First-principles data

crystal	symmetry	system	method	remark	result
4H-silicon carbide	No. 186	substitutional Cl impurity at the C site complexed with a H interstitial defect, in its lowest form at each charge	r2SCAN	not checked against measurements	relaxation volume (charge +1, Fermi level at the valence band top) 14.6 Å³; relaxation volume (charge +1, Fermi level at the conduction band bottom) 15.0 Å³; slope of the formation energy with tensile biaxial strain in the (001) plane (charge +1, Fermi level at the valence band top) -409 meV/%; slope of the formation energy with tensile strain under uniaxial stress along [100] (charge +1, Fermi level at the valence band top, minimum over orientations) -167 meV/%; slope of the formation energy with tensile strain under uniaxial stress along [100] (charge +1, Fermi level at the valence band top, maximum over orientations) -157 meV/%
wurtzite GaN	P63mc	vacancy of Ga, in its lowest form at each charge	DD-r2SCAN	not checked against measurements	relaxation volume (charge -1, Fermi level at the valence band top) 3.2 Å³; relaxation volume (charge -1, Fermi level at the conduction band bottom) -2.9 Å³; slope of the formation energy with tensile biaxial strain in the (001) plane (charge -1, Fermi level at the valence band top) -19 meV/%; slope of the formation energy with tensile strain under uniaxial stress along [100] (charge -1, Fermi level at the valence band top, minimum over orientations) -7 meV/%; slope of the formation energy with tensile strain under uniaxial stress along [100] (charge -1, Fermi level at the valence band top, maximum over orientations) -5 meV/%
B2 ruthenium aluminide	-	substitutional Nb impurity at the Al site	PBEsol	not checked against measurements	relaxation volume 4.8 Å³; slope of the formation energy with tensile biaxial strain in the (001) plane -69 meV/%; slope of the formation energy with tensile strain under uniaxial stress along [100] -23 meV/%
diamond cubic silicon	-	vacancy complexed with a Cl interstitial defect, in its lowest form at each charge	DD-r2SCAN	the spin is unsure	relaxation volume (charge +1, Fermi level at the valence band top) 11.0 Å³; relaxation volume (charge +1, Fermi level at the conduction band bottom) 8.2 Å³; slope of the formation energy with tensile biaxial strain in the (001) plane (charge +1, Fermi level at the valence band top, minimum over orientations) -114 meV/%; slope of the formation energy with tensile biaxial strain in the (001) plane (charge +1, Fermi level at the valence band top, maximum over orientations) -29 meV/%; slope of the formation energy with tensile strain under uniaxial stress along [110] (charge +1, Fermi level at the valence band top, minimum over orientations) -53 meV/%; slope of the formation energy with tensile strain under uniaxial stress along [110] (charge +1, Fermi level at the valence band top, maximum over orientations) 12 meV/%
o-hafnia	No. 29	Ru interstitial defect, in the lowest form on its migration path	r2SCAN	a rival form or path lies close; not checked against measurements	relaxation volume (charge +2, Fermi level at the valence band top) 20.8 Å³; relaxation volume (charge +2, Fermi level at the conduction band bottom) 24.3 Å³
monoclinic ZrO2	P21/c	Ru on Zr's site, in its lowest form at each charge	DD-r2SCAN	not checked against measurements	relaxation volume (charge 0) -1.9 Å³
beta-silicon nitride	No. 176	substitutional O impurity at the N site complexed with a vacancy on the N sublattice, in its lowest form at each charge	r2SCAN	not checked against measurements	relaxation volume (charge 0) -0.4 Å³; slope of the formation energy with tensile biaxial strain in the (001) plane (charge 0) -77 meV/%; slope of the formation energy with tensile strain under uniaxial stress along [100] (charge 0, minimum over orientations) -179 meV/%; slope of the formation energy with tensile strain under uniaxial stress along [100] (charge 0, maximum over orientations) 160 meV/%
corundum (aluminum oxide)	-	substitutional Mg impurity at the Al site complexed with a vacancy on the O sublattice, in its lowest form at each charge	HSE06	not checked against measurements	relaxation volume (charge +1, Fermi level at the valence band top) 5.6 Å³; relaxation volume (charge +1, Fermi level at the conduction band bottom) 13.8 Å³; slope of the formation energy with tensile biaxial strain in the (001) plane (charge +1, Fermi level at the valence band top) -73 meV/%; slope of the formation energy with tensile strain under uniaxial stress along [100] (charge +1, Fermi level at the valence band top, minimum over orientations) -52 meV/%; slope of the formation energy with tensile strain under uniaxial stress along [100] (charge +1, Fermi level at the valence band top, maximum over orientations) 14 meV/%
diamond-cubic germanium	No. 227	substitutional Sb dopant, in its lowest form at each charge	HSE06	-	relaxation volume (charge +1, Fermi level at the valence band top) 12.4 Å³; relaxation volume (charge +1, Fermi level at the conduction band bottom) 20.5 Å³; slope of the formation energy with tensile biaxial strain in the (001) plane (charge +1, Fermi level at the valence band top) -73 meV/%; slope of the formation energy with tensile strain under uniaxial stress along [110] (charge +1, Fermi level at the valence band top) -36 meV/%
wurtzite AlN	P63mc	O on N's site next to a vacancy of N, in its lowest form at each charge	r2SCAN	not checked against measurements	relaxation volume (charge 0) -0.2 Å³; slope of the formation energy with tensile biaxial strain in the (001) plane (charge 0) 47 meV/%; slope of the formation energy with tensile strain under uniaxial stress along [100] (charge 0, minimum over orientations) -13 meV/%; slope of the formation energy with tensile strain under uniaxial stress along [100] (charge 0, maximum over orientations) 77 meV/%
monoclinic gallium(III) oxide	-	substitutional C impurity at the O site complexed with a substitutional Cl impurity at the O site, in its lowest form at each charge	HSE06	not checked against measurements	relaxation volume (charge -1, Fermi level at the valence band top) 20.2 Å³; relaxation volume (charge -1, Fermi level at the conduction band bottom) 12.8 Å³; slope of the formation energy with tensile biaxial strain in the (001) plane (charge -1, Fermi level at the valence band top) -300 meV/%; slope of the formation energy with tensile strain under uniaxial stress along [100] (charge -1, Fermi level at the valence band top) -82 meV/%
bixbyite In2O3	Ia-3	As on In's site, in its lowest form at each charge	HSE06	not checked against measurements	relaxation volume (charge +2, Fermi level at the valence band top) -8.9 Å³; relaxation volume (charge +2, Fermi level at the conduction band bottom) 3.0 Å³; slope of the formation energy with tensile biaxial strain in the (001) plane (charge +2, Fermi level at the valence band top) 97 meV/%; slope of the formation energy with tensile strain under uniaxial stress along [110] (charge +2, Fermi level at the valence band top, minimum over orientations) 0 meV/%; slope of the formation energy with tensile strain under uniaxial stress along [110] (charge +2, Fermi level at the valence band top, maximum over orientations) 65 meV/%
InGaZnO4 (IGZO)	No. 10	substitutional Li impurity at the Zn site complexed with a H interstitial defect, with its cations ordered, in its lowest form at each charge	HSE06	not checked against measurements	relaxation volume (charge +1, Fermi level at the valence band top) 3.4 Å³; relaxation volume (charge +1, Fermi level at the conduction band bottom) 7.1 Å³
OsSi	Pm-3m	interstitial N	r2SCAN	-	relaxation volume (216-site supercell) 10.8 Å³; distance from the defect atom to the nearest Si atom 1.76 Å; Bader charge of the N defect atom -2.01 e
B2 nickel monoaluminide	-	substitutional vanadium impurity at the Al site	PBEsol	not checked against measurements	relaxation volume 0.6 Å³; slope of the formation energy with tensile biaxial strain in the (001) plane -5 meV/%; slope of the formation energy with tensile strain under uniaxial stress along [100] -1 meV/%
cubic gallium phosphide	-	substitutional N impurity at the P site, in its lowest form at each charge	r2SCAN	not checked against measurements	relaxation volume (charge 0) -21.8 Å³; slope of the formation energy with tensile biaxial strain in the (001) plane (charge 0) 137 meV/%; slope of the formation energy with tensile strain under uniaxial stress along [110] (charge 0) 67 meV/%
anatase (titanium dioxide)	-	substitutional Ni impurity at the Ti site, in its lowest form at each charge	r2SCAN	not checked against measurements	relaxation volume (charge -2, Fermi level at the valence band top) 1.3 Å³; relaxation volume (charge -2, Fermi level at the conduction band bottom) 2.4 Å³
Ni (nickel)	No. 225	Cl–vacancy complex, ferromagnetic, Cl next to 12 Ni	RPBE	rough, from a coarse k-mesh	relaxation volume 6.5 Å³
Al3Sc (scandium trialuminide)	No. 221	off-center Ir on the Sc site	r2SCAN	-	relaxation volume (216-site supercell) -3.1 Å³; distance from the defect atom to the nearest Al atom 2.48 Å; displacement of the Ir defect atom from the center of its site 0.73 Å; Bader charge of the Ir defect atom -3.70 e
C54 titanium disilicide	No. 70	vacancy on the Si sublattice	PBEsol	not checked against measurements	relaxation volume -1.1 Å³; slope of the formation energy with tensile biaxial strain in the (001) plane 25 meV/%; slope of the formation energy with tensile strain under uniaxial stress along [100] -1 meV/%
MgO (magnesium oxide)	No. 225	substitutional Fe impurity at the Mg site, in its lowest form at each charge	DD-r2SCAN	not checked against measurements	relaxation volume (charge 0) 2.1 Å³
cubic diamond (carbon)	-	substitutional B dopant complexed with a H interstitial defect, in its lowest form at each charge	HSE06	-	relaxation volume (charge 0) 4.2 Å³; slope of the formation energy with tensile biaxial strain in the (001) plane (charge 0, minimum over orientations) -228 meV/%; slope of the formation energy with tensile biaxial strain in the (001) plane (charge 0, maximum over orientations) -196 meV/%; slope of the formation energy with tensile strain under uniaxial stress along [110] (charge 0, minimum over orientations) -138 meV/%; slope of the formation energy with tensile strain under uniaxial stress along [110] (charge 0, maximum over orientations) -88 meV/%
fluorite-type cobalt disilicide	No. 225	substitutional Zn impurity at the Co site complexed with a vacancy on the Co sublattice, in the lowest form on its migration path	PBEsol	not checked against measurements	relaxation volume 2.2 Å³
MnP-type NiSi	Pnma	Al on Si's site	r2SCAN	not checked against measurements	relaxation volume 1.6 Å³; slope of the formation energy with tensile biaxial strain in the (001) plane -19 meV/%; slope of the formation energy with tensile strain under uniaxial stress along [100] -6 meV/%